Calculated properties

According to rev-vdW-DF2, the CH3CH* + O* → CH2CH* + OH* step on the (100) surface of Rh (remark: not checked against measurements) has a ΔE_rxn (species adsorbed separately) of -0.34 eV.

According to rev-vdW-DF2, H transfer to the surface, BH2OC(CF3)(CHC(CF3)(O))* → BHOC(CF3)(CHC(CF3)(O))* + H*, on Ir(111) (remark: not checked against measurements; a bond is so stretched that an adsorbate may be little more than its pieces; a lower, chelated state may have been missed) has a ΔE_rxn (species adsorbed separately) of -0.22 eV.

At the optB88-vdW//rev-vdW-DF2 level, the reaction Ru(acac)2(CO)2* → Ru(CH3C(O)CHC(CH2)O)(acac)(CO)2* + H* on Ru(10-11) (acac: acetylacetonate) (remark: this method puts whole depositions too far uphill) shows a ΔE_rxn (species adsorbed separately) of -0.88 eV.

According to RPBE//rev-vdW-DF2, the reaction Hf(CH3)2(Cp)* → Hf(CH3)(Cp)* + CH3* on Hf/N-terminated HfN(100) (remark: this method puts whole depositions too far uphill) has a ΔE_rxn (species adsorbed separately) of -0.03 eV.